Computed values

low-density amorphous InGaZnO$_4$ (5.24 g/cm³), O atom (bonded to 2 In, 1 Ga and 1 Zn; 3.91 Å from the defect) at an O vacancy holding one H (charge -1; as H on metal; the missing O was bonded to 2 Ga and 2 Zn; nearest metals Ga at 1.8 Å, Zn at 2.5 Å, Ga at 2.9 Å, In at 3.3 Å and Zn at 3.5 Å)
functional: HSE06 on r2SCAN geometries
remark: such values missed their lab check; a learned potential made the glass; it may ionize in a larger cell; metals trap two of the electrons, and in HSE06 such forms are almost never as stable as charge +1; includes a lasting rearrangement of the glass
C_Q(¹⁷O): 3.26 MHz